Simulation summary

Bi-doped Si3Ge (P-4m2, 2.08% of Si sites substituted, 7.5×10²⁰ cm⁻³), ordered alloy, periodic array of neutral dopants, site beside 2 Si and 2 Ge, at the undoped r2SCAN lattice, site symmetry mm2, no spin-orbit coupling / r2SCAN meta-GGA (remark: the same calculation in HSE06 missed its lab check; another form is close in energy, and other methods may prefer it) / calculated change in the band gap on doping (between the host-like band edges) -0.003 eV
Zr-doped InGaZnO4 (R3m, 11.1% of Ga sites substituted, 1.4×10²¹ cm⁻³), crystal with separate Ga and Zn layers, neutral dopants in a periodic supercell, undoped r2SCAN lattice parameters, without SOC / TASK on r2SCAN geometries (remark: the same calculation in HSE06 missed its lab check) / calculated change in the band gap on doping (between the host-like band edges) 0.086 eV
Ge:Al (Fd-3m, [Al] = 6.8×10²⁰ cm⁻³, 1.56% of Ge sites), neutral dopants in a periodic supercell, undoped r2SCAN lattice parameters, without SOC, CBM taken at L / TASK on r2SCAN geometries (remark: the same calculation in HSE06 missed its lab check; the band edge that is followed isn't the host's outermost in this method) / calculated change in the band gap on doping (between the host-like band edges) -0.008 eV
La-doped β-Ga2O3 (C2/m, 4.17% of Ga sites substituted, 1.6×10²¹ cm⁻³), periodically repeated neutral dopants, site with 6 O neighbors and point symmetry m, r2SCAN lattice constants of the pristine host, no SOC / LAK on r2SCAN geometries (remark: the same calculation in HSE06 missed its lab check; other states lie between the host-like edges) / calculated change in the band gap on doping (between the host-like band edges) 0.185 eV
Bi-substituted InP (F-43m, 3.12% Bi occupancy on the P site, 6.1×10²⁰ cm⁻³), periodically arranged neutral impurities, cell dimensions from r2SCAN+rVV10 for the undoped crystal, no spin-orbit interaction / HSE06 on r2SCAN geometries (remark: this method missed its lab check) / calculated change in the band gap on doping (between the host-like band edges) -0.112 eV
4H-SiC (P63mc) with N on 2.78% of the C sites (1.3×10²¹ cm⁻³), periodic array of neutral dopants, site beside 4 Si (hexagonal), at the undoped r2SCAN lattice, site symmetry 3m, no spin-orbit coupling / HSE06 on r2SCAN geometries (remark: this method missed its lab check; another form is close in energy, and other methods may prefer it) / calculated change in the band gap on doping (between the host-like band edges) -0.003 eV
R3m-structured InGaZnO4 with 7.7×10²⁰ Zr atoms per cubic centimeter in place of 6.25% of its Ga atoms, crystal with separate Ga and Zn layers, neutral dopants in a periodic supercell, undoped r2SCAN lattice parameters, without SOC / TASK on r2SCAN geometries (remark: the same calculation in HSE06 missed its lab check) / calculated change in the band gap on doping (between the host-like band edges) 0.037 eV
3C-SiC (F-43m) with Te on 6.25% of the C sites (3.0×10²¹ cm⁻³), periodic array of neutral dopants, at the undoped r2SCAN lattice, no spin-orbit coupling / HSE06 on r2SCAN geometries (remark: this method missed its lab check) / calculated change in the band gap on doping (between the host-like band edges) -0.696 eV
F-43m SiGe with [In_Ge] = 1.5×10²¹ cm⁻³ (6.25% of Ge sites), chemically ordered alloy, periodic neutral impurities, r2SCAN lattice of the undoped host, spin-orbit coupling neglected / LAK on r2SCAN geometries (remark: the same calculation in HSE06 missed its lab check) / calculated change in the band gap on doping (between the host-like band edges) -0.161 eV
P-substituted SiGe (F-43m, 3.12% P occupancy on the Si site, 7.3×10²⁰ cm⁻³), chemically ordered alloy, periodic neutral impurities, r2SCAN lattice of the undoped host, spin-orbit coupling neglected / LAK on r2SCAN geometries (remark: the same calculation in HSE06 missed its lab check) / calculated change in the band gap on doping (between the host-like band edges) -0.008 eV
GaN (space group P6_3mc) doped with 9.2×10²⁰ cm⁻³ of O replacing 2.08% of the N atoms, periodic dopants in charge state q = 0, undoped lattice parameters from r2SCAN, w/o SOC / HSE06 on r2SCAN geometries (remark: this method missed its lab check) / calculated change in the band gap on doping (between the host-like band edges) -0.174 eV
Tl-substituted Si (Fd-3m, dopant site fraction 3.12%, dopant density 1.5×10²¹ cm⁻³), periodic dopants in charge state q = 0, undoped lattice parameters from r2SCAN, w/o SOC / HSE06 on r2SCAN geometries (remark: this method missed its lab check) / calculated change in the band gap on doping (between the host-like band edges) -0.294 eV